{"formula": "CrHf₂Si₂", "sg": "P4/mbm, #127", "xc": "LDA", "remark": "doubtful: it includes the strain energy of another functional's geometry", "heat of formation [eV/atom]": -0.68}
{"formula": "Ni₂PdCoSi₄", "sg": "Pm, #6", "xc": "r2SCAN", "heat of formation [eV/atom]": -0.46}
{"formula": "Si2CGe", "sg": "C2/m", "xc": "MACE-MPA-0 (machine-learned potential)", "heat of formation [eV/atom]": 0.37}
{"formula": "GaLaO₃", "sg": "Imma, #74", "xc": "r2SCAN", "heat of formation [eV/atom]": -3.02}
{"formula": "L12 AgPt₃", "xc": "HSE06", "remark": "doubtful: it includes the strain energy of another functional's geometry", "heat of formation [eV/atom]": 0.00}
{"formula": "Sc₈Se₆TeS₅", "sg": "P2/m, #10", "xc": "MACE-MPA-0+D3(BJ) (machine-learned potential)", "heat of formation [eV/atom]": -1.76}
{"formula": "Re₈Zr₃Hf", "sg": "P3m1, #156", "xc": "AM05", "remark": "doubtful: it includes the strain energy of another functional's geometry", "heat of formation [eV/atom]": -0.35}
{"formula": "B₂TeSeS₂", "sg": "P-1, #2", "xc": "LDA", "heat of formation [eV/atom]": -0.13}
{"formula": "CuMoO4", "sg": "Cmcm", "xc": "rev-vdW-DF2", "remark": "doubtful: it includes the strain energy of another functional's geometry", "heat of formation [eV/atom]": -1.58, "experimental value": "CuMoO4 (P-1): formation enthalpy -226.6 kcal/mol"}
{"formula": "VMo₃Se₇Te", "sg": "Cm, #8", "case": "two-dimensional (2D) nanosheet, 1 layer", "xc": "PET-OMat-S (machine-learned potential)", "remark": "doubtful: it includes the strain energy of another functional's geometry", "heat of formation [eV/atom]": -0.64}
{"formula": "Sn₂SiGe₃", "sg": "I-4m2, #119", "xc": "LDA", "remark": "doubtful: it includes the strain energy of another functional's geometry", "heat of formation [eV/atom]": 0.06}
{"formula": "CuPd₂Sc", "sg": "I4/mmm, #139", "xc": "r2SCAN+SOC", "heat of formation [eV/atom]": -0.70}